Simulation summary

r2SCAN predicts that La$_2$AgAu in No. 6 has a plasma frequency of 3.48 eV, a r.m.s. Fermi speed of 4.54 ×10⁵ m/s, a resistivity–mean free path product (ρλ) of 19.3 ×10⁻¹⁶ Ω m², a lowest free-carrier plasma energy of 3.39 eV, a highest plasma frequency ω$_p$ in any direction of 3.60 eV and a product of resistivity and electron mean free path along the most favourable axis of 17.8 ×10⁻¹⁶ Ω m².
r2SCAN+rVV10 predicts that Li$_2$HfBr$_6$ in No. 163 has a splitting of the top two valence bands of 0.03 eV.